Formula & Space group & System & Method & Remark & Highest-frequency Γ mode without LO–TO splitting [1/cm] \\
\hline
IrCd2 & Fm-3m & on the lattice of IrIn2 & r²SCAN & without LO-TO splitting & 140 \\
ScZrSi$_{2}$Bi$_{2}$ & P4mm & - & PET-MAD-S 1.6 (machine-learned potential) & without LO-TO splitting & 296 \\
CaHfPt$_{2}$Al & I-4m2 & - & PBEsol & without LO-TO splitting & 304 \\
γ-CsPbI$_{3}$ & Pnma & (001) plane strained biaxially by -1% & HSE06 & without LO-TO splitting & 115 \\
ScTi$_{2}$N$_{3}$ & P-3m1 & - & PET-MAD-S 1.6 (machine-learned potential) & without LO-TO splitting & 581 \\
Ba$_{2}$AgCuSb$_{2}$ & P-6m2 & - & HSE06 & without LO-TO splitting & 161 \\
V$_{8}$N & Fm-3m & - & HSE06 & without LO-TO splitting & 652 \\
SrPdP & I41md & -1.5% uniaxial strain along [100], other dimensions held & HSE06 & without LO-TO splitting & 307 \\